[BEEF-vdW] copper nickel aluminum telluride Cu2NiAlTe4 (#121): formation energy = -0.17 eV per atom
[PET-MAD-S 1.6 (machine-learned potential)] BaTeSe2 (#15), neutral missing selenium atom, 32-atom supercell, referenced to the pure elements: formation energy = 0.74 eV
[DFT-PBEsol] TaV2Co5 (Cmmm): density of states within about 0.4 eV of the Fermi level = 1.107 states/eV per atom, energy of mixing from V3Co5 and Ta3Co5 in the Cmmm structure = 36.85 meV/atom
[SevenNet-l3i5 (machine-learned potential)] RbSeO4F (#2): volume = 18.8 Å³ per atom